| Crystal | Space group | System | Theory | Result |
|---|---|---|---|---|
| Be₂CrO₃ | P4₂/mmc | transition: Néel | r2SCAN+U fit to orders, mean field | mean-field Néel temperature by the fit to orders 1981 K |
| AgMnCl3 | Pm-3m | - | r2SCAN+U+rVV10 fit to orders, mean field | mean-field Néel temperature by the fit to orders 241 K |
| CoVO3 | P-1 | transition: Néel | r2SCAN+U fit to orders, mean field | mean-field Néel temperature by the fit to orders 178 K |
| MgNi₂Co₂O₅ | R3̄m | - | r2SCAN+U fit to orders, mean field | mean-field Néel temperature by the fit to orders 372 K |
| LuRuO₄ | P2₁/c | transition: Néel | r2SCAN fit to orders | mean-field Néel temperature by the fit to orders 223 K; Curie-Weiss temperature by the fit to orders -377 K; magnon bandwidth by the fit to orders 46 meV; magnon speed by the fit to orders 17.8 km/s |
| KAgFe2Te4 | P2 | transition: Néel | r2SCAN+rVV10 fit to orders | mean-field Néel temperature by the fit to orders 1440 K; Curie-Weiss temperature by the fit to orders -1157 K; magnon bandwidth by the fit to orders 258 meV; magnon speed by the fit to orders 82.6 km/s |
| CaMoF₆ | Fm3̄m | transition: Néel | r2SCAN+U fit to orders | mean-field Néel temperature by the fit to orders 3 K; Curie-Weiss temperature by the fit to orders -4 K; magnon bandwidth by the fit to orders 1 meV; magnon speed by the fit to orders 0.5 km/s |
| MnCr₂O₅ | C2/c | transition: Néel | r2SCAN fit to orders | mean-field Néel temperature by the fit to orders 278 K; Curie-Weiss temperature by the fit to orders -200 K; magnon bandwidth by the fit to orders 55 meV; magnon speed by the fit to orders 13.8 km/s |
| LiMnP | Fddd | transition: Néel | r2SCAN+rVV10 fit to orders | mean-field Néel temperature by the fit to orders 1405 K; Curie-Weiss temperature by the fit to orders -2646 K |
| CrVO₃ | R3̄ | transition: Néel | r2SCAN+U fit to orders, mean field | mean-field Néel temperature by the fit to orders 216 K |
| RbCoO₂ | I4̄2d | transition: Néel | r2SCAN+U fit to orders, mean field | mean-field Néel temperature by the fit to orders 1160 K |
| Ba₃MnSe₅ | P6₃/m | transition: Néel | r2SCAN+rVV10 fit to orders, mean field | mean-field Néel temperature by the fit to orders 222 K |
| Tl2MnCl6 | I-4 | transition: Néel | r2SCAN+U fit to orders, mean field | mean-field Néel temperature by the fit to orders 60 K |
| RbMn₄AsSe₃ | Amm2 | transition: Néel | r2SCAN+rVV10 fit to orders | mean-field Néel temperature by the fit to orders 1553 K; Curie-Weiss temperature by the fit to orders -2615 K; magnon bandwidth by the fit to orders 176 meV; magnon speed by the fit to orders 50.1 km/s |
| rutile-type VF₂ | - | - | r2SCAN+U+rVV10 fit to orders, mean field | mean-field Néel temperature by the fit to orders 30 K |